| compound | space group | case | theory | ionization potential [eV] |
|---|---|---|---|---|
| Cu1 La1 Mg1 S3(001) surface | P21/m | terminated by S over MgS, from the bulk band edges | DFT-HSE06 | 5.65 |
| Cr3 O8 Sr2(001) surface | P-1 | terminated by Sr over 4 O, from the bulk band edges | r2SCAN+U | 1.97 |